Simulation summary

Within SCAN, a Mg2SeTe(11-20) slab [R-3m] (6.0 Å film) (remark: doubtful: it includes the strain energy of another functional's geometry) is found to have a surface formation energy of 0.76 J m-2. a Hg2SSe(110) slab [I-42d] (12.7 Å film) was studied in DFT-PBEsol, where its surface formation energy equals 0.22 J m-2. Within r2SCAN+rVV10, the (010) surface of La4N2O3 [C2/m] (3.7 Å film) is found to have a surface formation energy of 1.01 J m-2. Within DFT-HSE06, a Rb2ReI6(111) slab [Fm-3m] (19.4 Å film) (remark: not the ground state) is found to have a surface formation energy of 0.04 J m-2. Within DFT-r2SCAN, a Cr3Pd7(100) slab [C2/m] (13.5 Å film) (remark: not the ground state) is found to have a surface formation energy of 1.69 J m-2. a BeCdO2(110) slab [I-42d] (9.8 Å film) was studied in optB86b-vdW (remark: doubtful: it includes the strain energy of another functional's geometry), where its surface formation energy equals 1.19 J m-2. Within DFT-r2SCAN, a Zr4Sb2AsP(11-20) slab [P-3m1] (3.8 Å film) (remark: doubtful: it includes the strain energy of another functional's geometry) is found to have a surface formation energy of 1.14 J m-2. Within DFT-HSE06, a CoCr2Se4(110) slab [C2/m] (3.4 Å film) (remark: doubtful: it includes the strain energy of another functional's geometry) is found to have a surface formation energy of 0.52 J m-2. Within DFT (LDA), an Y3Ag2In(101) slab [P4/mmm] (3.4 Å film) (remark: doubtful: it includes the strain energy of another functional's geometry) is found to have a surface formation energy of 1.42 J m-2. Within DFT-HSE06, an Y2RuCo(110) slab [Fm-3m] (7.1 Å film) (remark: doubtful: it includes the strain energy of another functional's geometry) is found to have a surface formation energy of 0.93 J m-2. Within DFT-r2SCAN, a Ti3In(111) slab [Pm-3m] (7.1 Å film) is found to have a surface formation energy of 1.82 J m-2. Within r2SCAN+D4, a BaAg5Ga2(010) slab [Immm] (11.3 Å film) is found to have a surface formation energy of 0.95 J m-2. Within r2SCAN+D3(BJ)-ATM+SOC, the (100) surface of In4PAs3 [Pmn21] (10.7 Å film) (remark: doubtful: it includes the strain energy of another functional's geometry) is found to have a surface formation energy of 0.73 J m-2. The (100) surface of SrMg2InSn [I4mm] (7.0 Å film) was studied in r2SCAN+SOC (remark: doubtful: it includes the strain energy of another functional's geometry), where its surface formation energy equals 0.86 J m-2. Within BEEF-vdW, an IrRhAl2(110) slab [Fm-3m] (4.2 Å film) (remark: doubtful: it includes the strain energy of another functional's geometry) is found to have a surface formation energy of 2.10 J m-2. Within DFT-r2SCAN, a CeRu2P2(100) slab [I4/mmm] (4.0 Å film) is found to have a surface formation energy of 1.55 J m-2. Within HSE12s, the (100) surface of CaRuIrSi2 [I-4m2] (4.1 Å film) (remark: doubtful: it includes the strain energy of another functional's geometry) is found to have a surface formation energy of 2.11 J m-2. a Ta4NbIr5(110) slab [P4/mmm] (8.1 Å film) was studied in PET-OMat-S (machine-learned potential), where its surface formation energy equals 2.71 J m-2. an Au2Ag3(010) slab [Fdd2] (10.5 Å film) was studied in DFT-HSE06 (remark: doubtful: it includes the strain energy of another functional's geometry), where its surface formation energy equals 0.79 J m-2. a Pb4SnS2Se3(010) slab [Cm] (8.5 Å film) was studied in DFT-HSE06, where its surface formation energy equals 0.19 J m-2. Within MACE-MPA-0 (machine-learned potential), a zircon-type HoCrO4(100) slab (10.7 Å film) is found to have a surface formation energy of 0.55 J m-2. a RhPt3(11-20) slab [R-3m] (12.4 Å film) was studied in SevenNet-l3i5 (machine-learned potential), where its surface formation energy equals 1.43 J m-2. The (10-11) surface of RuPt2Al4 [R-3m] (10.8 Å film) was studied in PET-MAD-S 1.6 (machine-learned potential), where its surface formation energy equals 1.93 J m-2. Within DFT-PBEsol, a HfNi4P2(001) slab [P42/mnm] (5.3 Å film) is found to have a surface formation energy of 2.31 J m-2.